Computed values

Sc8As3PTe4 (R-3m)
functional: r2SCAN
mean interband ε2 from 800 to 2500 nm: 4.7

TaPt5Zn4 (P4/mmm, #123)
functional: r2SCAN
mean interband ε2 from 800 to 2500 nm: 38

LiLaZn2Ge2 (P-3m1, #164)
functional: r2SCAN
mean interband ε2 from 800 to 2500 nm: 21

CaMo13P9 (P-6m2, #187)
functional: r2SCAN
mean interband ε2 from 800 to 2500 nm: 50

Zr3Ir2Si3 (Cmcm)
functional: r2SCAN
mean interband ε2 from 800 to 2500 nm: 21

Sc2CuSb (Amm2)
functional: r2SCAN
mean interband ε2 from 800 to 2500 nm: 18

W3Al4Ge2 (C2)
functional: r2SCAN
mean interband ε2 from 800 to 2500 nm: 18

Ni3RhB2 (C2/m, #12)
functional: r2SCAN
mean interband ε2 from 800 to 2500 nm: 36

Sc2Ru5SnB2 (P4/mbm, #127)
functional: r2SCAN
mean interband ε2 from 800 to 2500 nm: 35

La2Cu6P3 (P-62m, #189)
functional: r2SCAN
mean interband ε2 from 800 to 2500 nm: 19

ScTiGe4 (Amm2, #38)
functional: r2SCAN
mean interband ε2 from 800 to 2500 nm: 39

LuCuSn (P6_3mc, #186)
functional: r2SCAN
mean interband ε2 from 800 to 2500 nm: 10

Sc6RuCu5 (Cmmm)
functional: r2SCAN
mean interband ε2 from 800 to 2500 nm: 21

Zr6CON2 (R3, #146)
functional: r2SCAN
mean interband ε2 from 800 to 2500 nm: 32

ScHf2Sn (Cmcm, #63)
functional: r2SCAN
mean interband ε2 from 800 to 2500 nm: 33

Pt12In3Al (P4/mmm, #123)
functional: r2SCAN
mean interband ε2 from 800 to 2500 nm: 26

LaRhSi (Pnma, #62)
functional: r2SCAN
mean interband ε2 from 800 to 2500 nm: 35

Sc3Rh4As4 (Immm, #71)
functional: r2SCAN
mean interband ε2 from 800 to 2500 nm: 23

YTaN2 (Pnma, #62)
functional: r2SCAN
mean interband ε2 from 800 to 2500 nm: 22

LaCoAl (C2/m)
functional: r2SCAN
mean interband ε2 from 800 to 2500 nm: 33

Ta3Pt4 (I4/mmm)
functional: r2SCAN
mean interband ε2 from 800 to 2500 nm: 26

Ir2NiGe (Fmmm)
functional: r2SCAN
mean interband ε2 from 800 to 2500 nm: 59

Ti2NbN (R-3m)
functional: r2SCAN
mean interband ε2 from 800 to 2500 nm: 43

Y2CuP (Amm2, #38)
functional: r2SCAN
mean interband ε2 from 800 to 2500 nm: 15

Ti4ZnInN2 (P-6m2)
functional: r2SCAN
mean interband ε2 from 800 to 2500 nm: 39

WRhB (Cmcm)
functional: r2SCAN
mean interband ε2 from 800 to 2500 nm: 56

Ca2Au2InAl3 (Cm, #8)
functional: r2SCAN
mean interband ε2 from 800 to 2500 nm: 23

Mg3RhSn (Cmcm)
functional: r2SCAN
mean interband ε2 from 800 to 2500 nm: 28

Y5MgZn4 (P4/mmm, #123)
functional: r2SCAN
mean interband ε2 from 800 to 2500 nm: 23

Zr2Co2Ir2ZnIn (P-4m2, #115)
functional: r2SCAN
mean interband ε2 from 800 to 2500 nm: 25

HfTaCu2Ge4 (P4mm)
functional: r2SCAN
mean interband ε2 from 800 to 2500 nm: 32

Y2RhAuC (P4/mmm, #123)
functional: r2SCAN
mean interband ε2 from 800 to 2500 nm: 20